Calculated properties

- LiNCO [Cmcm]: HSE06+D3(BJ) (remark: without LO-TO splitting) highest-frequency Γ mode without LO–TO splitting 2305 1/cm